Rb2YbBr4 (I4/mmm); r2SCAN+rVV10; density of states effective mass for electrons: 0.37 mₑ; N_C (300 K): 5.7e+18 per cm³; ΔE to next CB: 0.49 eV; density of states effective mass of holes: 34 mₑ; valence-band effective DOS at 300 K: 5.1e+21 per cm³; energy spacing of the two uppermost valence bands: 0.00 eV
Sr2ScGaO5 (Cmc21); r2SCAN; Ga NQCC (absolute value): 27.3 MHz; position of the highest-frequency peak in the gallium NQR spectrum: 14.4 MHz